TiPd14Ag (P4/mmm, No. 123)
functional: r2SCAN
colour CIELAB (L*): 87
colour CIELAB (a*): -1
colour CIELAB (b*): 4
colour CIELAB (C*): 4

Nb3Rh2In3 (P-62m, No. 189)
functional: r2SCAN
electrons per atom (filled shells, Nb 4d): 4.2
band centre from the Fermi level (filled shells, Nb 4d): -2.47 eV
electrons per atom (filled shells, Rh 4d): 8.2
band centre from the Fermi level (filled shells, Rh 4d): -3.20 eV
electrons per atom (filled shells, In 5s): 1.0
band centre from the Fermi level (filled shells, In 5s): -6.45 eV

cesium selenide (Fdd2, No. 43)
functional: r²SCAN+rVV10
electrons per atom (filled shells, Cs 5p): 6.0
band centre from the valence band top (filled shells, Cs 5p): -8.57 eV
electrons per atom (filled shells, Se 4p): 5.4
band centre from the valence band top (filled shells, Se 4p): -0.27 eV

Ag6I5Cl (P3m1, No. 156)
functional: r²SCAN+rVV10
mean Bader basin volume (Ag): 21.6 Å³
mean Bader basin volume (I): 41.3 Å³
mean Bader basin volume (Cl): 28.8 Å³